Calculated properties

compound  symmetry  case  method  result
monoclinic ordered Ti3Te0.5S0.5  #6  -  r2SCAN meta-GGA  density of electronic states g(E) within roughly 0.4 eV on either side of the Fermi level 0.806 states/eV per atom; energy measured from that of the Amm2 ordering with an unlike-pair fraction of 0% 0.343 meV per atom
CaEu2Al6Ge6  P-31m  -3% biaxial strain in the (0001) plane  r2SCAN meta-GGA  net magnetization 0.93 μB per atom